DFT results

Hf₀.₅Zr₀.₅O₂ in space group Pca2₁ (No. 29), (111) thin film under -3% biaxial strain, one quasirandom Hf₁₆Zr₁₆O₆₄ supercell; PBEsol (remark: not checked against measurements); a-axis length: 5.171 Å; lattice parameter b: 4.985 Å; c-axis length: 5.011 Å
gaseous InH(NMe3)⁺, doublet, cation of: hydrido(trimethylamine)indium; ωB97X-D3(BJ); distance from the indium centre to a ligand hydrogen atom: 1.754 Å; In–N distance: 2.293 Å; θ(H–In–N): 105 °
amorphous 2:2:1 indium-gallium-zinc oxide, Ga atom (bonded to 5 O at 1.84 to 2.11 Å), pristine structure from quench run 5; r²SCAN with semicore states (remark: such values missed their lab check; a learned potential made the glass; the sign means little, as η is near 1); C_Q (e²qQ/h) of ⁷¹Ga: 29.7 MHz
reaction Mo((CH3)3CN)2(N(CH3)2)2* → Mo((CH3)3CN)2(N(CH3)2)* + N(CH3)2* on Mo(110) precovered with 24.0 B per nm², simulation cell of 1.75 nm² in the surface plane; harmonic transition-state theory on rev-vdW-DF2 (remark: this method missed its lab check on clean surfaces' barriers; the search may have missed a lower arrangement of the layer; may be too fast, as any rise to the separated fragments isn't counted); lg(k_fwd/s⁻¹) at 200 °C: 8.6; lg(k_fwd/s⁻¹) at 300 °C: 9.4; lg(k_fwd/s⁻¹) at 400 °C: 9.9; log₁₀ of the surface reaction probability per collision from the gas phase at 300 °C: 0.0
gaseous GaH(OH)2⁻, doublet, anion of: hydridodihydroxogallium; ωB97X-D3(BJ); E_ZPE: 0.859 eV; lowest harmonic vibrational frequency: 137 cm⁻¹; highest harmonic frequency ω_max: 3907 cm⁻¹
the aqueous oxidation of the Si-H bond of Si(SiH3)3-H (a cluster model of silicon) by H2O2 with HF, 3 further explicit waters, etchant at 1 mol/L, its parts already together, one-step oxidation; r²SCAN-D4/SMD//B3LYP-D4 (remark: this method missed its lab check; the change with temperature is unreliable; B3LYP-D4 and ωB97M-V disagree, so the saddle may be misplaced); lg(k/s⁻¹) per bond from Eyring theory at 80 °C and c(preassociated etchant) = 1 mol/L: -2.1
gaseous BMe(OH2), name: aqua(methyl)boron; ωB97M-V without VV10//ωB97X-D3(BJ); permanent electric dipole moment: 4.82 D
Os in P63/mmc, slip by 1/3[-12-10] on (10-10), under 2% compressive biaxial strain in the plane; RPBE on r²SCAN geometries (remark: not checked against measurements); unstable stacking energy, atoms relaxed laterally as well as along the fault normal: 1234 mJ/m²
bare TiN(100), hexamethyldisilazane adsorbed, 1.16 nm² cell, gas at 10 Pa; transition-state theory on optB88-vdW//r²SCAN+rVV10 (remark: not checked against measurements); log10(θ) at adsorption-desorption equilibrium for the intact molecule, 250 °C, reactions ignored: -5.7
Ir in #225, (111)[112̄] shear superimposed on a constant hydrostatic tensile stress of 2 GPa, other stress components relaxed, stress and strain relative to the hydrostatic state; r2SCAN (remark: past the first instability in r2SCAN); separation of the neighboring iridium atoms pulled apart most when sheared to 12.2% strain: 2.902 Å; separation of the neighboring iridium atoms pulled apart most when sheared to 14% strain: 2.933 Å; separation of the neighboring iridium atoms pulled apart most when sheared to 15% strain: 2.951 Å; separation of the neighboring iridium atoms pulled apart most when sheared to 17.5% strain: 2.999 Å
the gas-phase dissociative ionization e⁻ + InF3(PMe3) → InF3⁺ + PMe3 + 2 e⁻; PBE0-D3(BJ)//ωB97X-D3(BJ) (remark: not checked against measurements); thermodynamic threshold (T = 0 K): 14.47 eV
amorphous 10:1:1 indium-gallium-zinc oxide, O atom (bonded to 3 In; 3.04 Å from the defect) at an O vacancy holding one H (charge -1; as H on metal; the missing O was bonded to 4 In; nearest metals In at 1.7 Å, In at 1.9 Å, In at 2.2 Å, In at 3.1 Å and In at 3.7 Å); r2SCAN (remark: not checked against measurements; a learned potential made the glass; it may ionize in a larger cell; metals trap two of the electrons, and in HSE06 such forms are almost never as stable as charge +1; without the cell's charged background, about 0.2 eV higher per unit of positive charge; with the core hole its sign may differ); ΔEB(O 1s, initial state) with respect to the pristine-film O average: -0.61 eV; ΔEB(O 1s, initial state) with respect to the same site in the defect-free cell: -0.07 eV
WO₃ in #14, Al-on-W substitution; r2SCAN; no. of unpaired e⁻ (charge +2): 1; no. of unpaired e⁻ (charge +1): 0.0; no. of unpaired e⁻ (charge 0): 1; no. of unpaired e⁻ (charge -1): 0.0; no. of unpaired e⁻ (charge -3): 0.0
gaseous SiHBr, name: bromosilylene; CCSD(T)//ωB97X-D3(BJ) (remark: not checked against measurements); electron affinity at the fixed neutral geometry: 1.09 eV; adiabatic electron affinity: 1.29 eV; anion VDE: 1.42 eV
the aqueous cleavage of the Si-O bond of SiF3-OAs(OH)2 (a cluster model of arsenic-doped oxide) by HF, 3 further explicit waters, etchant at 1 mol/L, associative path; ωB97M-V/SMD//B3LYP-D4 (remark: this method missed its lab check; a structure keeps a stray imaginary mode); ΔEel for separated reactants → Int4 (adduct): -53.1 kJ/mol
first intermediate in the aqueous cleavage of the Ge-Ge bond of Ge(GeH3)(SiH3)(OH)-GeH3 (a cluster model of SiGe) by OH⁻, 3 further explicit waters, etchant at 1 mol/L, associative path; at this point: adduct; ωB97M-V/SMD//B3LYP-D4; Wiberg bond order between the central Ge and the leaving Ge: 0.96; IAO charge on the central Ge atom: 0.42 e; net atomic charge of the leaving Ge from IAO population analysis: 0.26 e
clean monoclinic HfO₂(001), ordered monolayer of the amine C12H27N (R-NH2 → RNH2*, R = dodecyl); optB88-vdW on rev-vdW-DF2 geometries (remark: not checked against measurements; a small difference, which magnifies errors; at one density or more, includes a rearrangement of the surface); grafting energy per additional molecule between grafting densities of 2.53 and 3.79 nm⁻² (negative = favourable): -2.9 eV
gaseous HfF4(py), name: tetrafluoro(pyridine)hafnium; B2GP-PLYP-D3(BJ)//ωB97X-D3(BJ) (remark: not checked against measurements); ionisation energy (vertical): 10.73 eV; adiabatic ionisation energy (cation relaxes to weakly associated fragments): 10.09 eV; electron affinity at the fixed neutral geometry: 0.31 eV; adiabatic electron affinity: 0.94 eV; anion VDE: 1.54 eV
Ru in #194, C atom adsorption on the (0001) surface, C coordinated to 2 Ru at the edge and 2 Ru at the base of the A step (close-packed, square microfacet), unreconstructed stepped (011̄9) surface, 10.5 Å mean terrace width, A/B steps alternating, 1 C every 8.1 Å along the step; PBEsol (remark: converged only to about 0.04 eV); ΔΦ relative to the clean surface: 0.06 eV
amorphous Al2O3 with 7.2 OH per nm², reaction O-H* + B2H6 → O-B2H5* + H2, 1.11 nm² cell; ωB97M-V//r²SCAN+rVV10 (remark: r2SCAN+rVV10 missed its lab check on barriers; a higher saddle may lie on the way; one patch of a glass that a learned potential made; other bonds change too; the slab has a lower form); ΔE‡ relative to the separated reactants: 0.38 eV
fourth transition state in the aqueous cleavage of the Si-O bond of Si(NH2)3-OSiH3 (a cluster model of silicon oxynitride) by water (helped by H3PO4), 3 further explicit waters, etchant at 1 mol/L, associative path; at this point: H transfer; B3LYP-D4/C-PCM; Si(central)–O(leaving) bond length: 1.636 Å; modulus of the imaginary frequency ωi: 890 cm⁻¹
amorphous InGaZnO₄ with a low mass density of 5.24 g cm⁻³, O atom (bonded to 1 Ga and 2 Zn at 1.82 to 1.96 Å), pristine structure from quench run 3; HSE06 on r²SCAN geometries (remark: such values missed their lab check; a learned potential made the glass); C_Q (e²qQ/h) of ¹⁷O: 4.66 MHz
GaN in #186, wurtzite, uniaxial compression along [21̄1̄0], all other stress components relaxed; r2SCAN (remark: past the first instability in r2SCAN); Ga-N bond length (most elongated or least shortened bond) under a compressive strain of 26.8%: 1.902 Å; Ga-N bond length (most elongated or least shortened bond) under a compressive strain of 27.4%: 1.908 Å
amorphous 5:1:6 indium-gallium-zinc oxide, In atom (with a share of the trapped electrons; neighbours O at 2.14, 2.17, 2.19 and 2.46 Å; nearest metal Zn at 2.54 Å; 1.52 Å from the defect) at an O vacancy (charge 0; the missing O was bonded to 1 In and 3 Zn; nearest metals In at 1.5 Å, Zn at 1.5 Å, Zn at 2.4 Å, Zn at 2.9 Å and In at 3.5 Å); r2SCAN (remark: a learned potential made the glass; it may ionize in a larger cell); change in s-orbital occupation in the atomic sphere relative to the same atom in the defect-free structure: 0.16
isolated Rh⁰–Bi⁰ atom pair, lowest state found, E(AB) − E(A) − E(B); scalar-relativistic Hartree-Fock (remark: not checked against measurements; lacks spin-orbit coupling, which matters here); interaction energy at a separation of 1.2 Å: 140.9 eV; interaction energy at a separation of 1.3 Å: 93.34 eV; interaction energy at a separation of 1.4 Å: 61.77 eV; interaction energy at a separation of 1.5 Å: 41.11 eV; interaction energy at a separation of 1.6 Å: 27.24 eV; interaction energy at a separation of 1.8 Å: 11.67 eV
gas-phase dissociation BCl3(SMe2) → BCl3 + Me2S; PBE0-D3(BJ)//ωB97X-D3(BJ) (remark: not checked against measurements); energy required to break the bond at T = 0 K: 0.75 eV
amorphous In-Ga-O with In:Ga = 1:5, O atom (bonded to 2 In and 1 Ga; 3.10 Å from the defect) at interstitial H (charge +1; as a hydroxyl; nearest metals Ga at 2.3 Å, Ga at 2.4 Å, Ga at 2.5 Å, Ga at 2.8 Å and Ga at 3.4 Å); r2SCAN (remark: such values missed their lab check; a learned potential made the glass; includes a lasting rearrangement of the glass); C_Q (e²qQ/h) of ¹⁷O: 3.74 MHz; quadrupole asymmetry parameter η: 0.74
amorphous Ga-Zn oxide (Ga:Zn = 2:1), Zn atom (neighbours O at 1.91, 1.95, 2.05 and 2.09 Å; nearest metal Ga at 2.85 Å; 5.24 Å from the defect) at an O vacancy holding one H (charge 0; as H on metal; the missing O was bonded to 2 Ga and 1 Zn; nearest metals Ga at 1.7 Å, Ga at 2.1 Å, Zn at 2.2 Å, Ga at 3.1 Å and Ga at 3.3 Å); LAK on r²SCAN geometries (remark: not checked against measurements; a learned potential made the glass; it may ionize in a larger cell; the isotropic part lacks core polarization; this form is never the stable one in HSE06); isotropic HFCC of ⁶⁷Zn: 15.3 MHz; ⁶⁷Zn hyperfine coupling Axx (smallest-magnitude principal value): 14.3 MHz; principal ⁶⁷Zn hyperfine coupling constant of intermediate magnitude: 14.7 MHz; ⁶⁷Zn HFC tensor principal value of greatest magnitude: 17.0 MHz
CH₄* on W(110); optB88-vdW//rev-vdW-DF2 (remark: the same calculation in rev-vdW-DF2 missed its lab check); adsorption energy E_ads (negative = bound): -0.15 eV
gas-phase reaction CoCp(chd) + NH3 → Co(NH2)(chd) + CpH, chd: 1,3-cyclohexadiene; ωB97M(2)//PBE0-D3(BJ) (remark: not checked against measurements; the saddle lies below the separated products; far from the other functionals; the products need a change of spin; the barrier from the reactants' complex may be much higher); ΔH‡ (298 K), one step, relative to separated reactants: 280.2 kJ/mol
baddeleyite (ZrO₂), Pd-on-Zr substitution; HSE06 (remark: less sure for a partly filled d or f shell; the host's gap may be too narrow); E(2-/3-) - E_VBM: 4.18 eV; E_CBM - E(2-/3-): 1.08 eV; E(3-/4-) - E_VBM: 4.95 eV; E_CBM - E(3-/4-): 0.32 eV
amorphous Ga-Zn-O with Ga:Zn = 5:1, Ga atom (bonded to 4 O; to 5 O without the defect; 3.23 Å from the defect) at an O vacancy (charge +2; the missing O was bonded to 3 Ga and 1 Zn; nearest metals Ga at 1.9 Å, Zn at 2.4 Å, Ga at 2.4 Å, Ga at 2.5 Å and Ga at 3.2 Å); r2SCAN (remark: not checked against measurements; a learned potential made the glass; without the cell's charged background, about 0.2 eV higher per unit of positive charge; with the core hole its sign may differ); ΔEB(Ga 1s, initial state) with respect to the pristine-film Ga average: 0.38 eV; ΔEB(Ga 1s, initial state) with respect to the same site in the defect-free cell: 0.32 eV